With HSE06 (partly with r2SCAN force constants) + T-matrix and Boltzmann transport, we obtain for N at an interstitial site (N_i) in wurtzite BeO in P63mc (q = -1, defect density 1×10²⁰ cm⁻³, without phonon-carrier scattering, orientational average) (remark: the same calculation in r2SCAN missed its lab check on dopants that give free carriers; the defect's scattering is probably a little low) a phonon thermal conductivity kph at 300 K for a Casimir length of 20 nm of 42.0 W m⁻¹ K⁻¹, a phonon thermal conductivity kph at 300 K for a Casimir length of 100 nm of 84.4 W m⁻¹ K⁻¹ and a phonon thermal conductivity kph at 300 K for a Casimir length of 1000 nm of 129 W m⁻¹ K⁻¹.

With PBEsol (partly with r2SCAN force constants) + T-matrix and Boltzmann transport, we obtain for a Ce atom occupying a Ga lattice site (Ce_Ga) in rhombohedral ZnInGaO4 in R3m (ordered structure, charge state +1, phonon-carrier scattering neglected, defect concentration 1×10²⁰ cm⁻³, directionally averaged) (remark: the same calculation in r2SCAN missed its lab check on dopants that give free carriers; the defect's scattering is probably a little low; the real, disordered material conducts heat much less well) a lattice thermal conductivity at 300 K with defect scattering from force-constant changes only of 19.9 W m⁻¹ K⁻¹.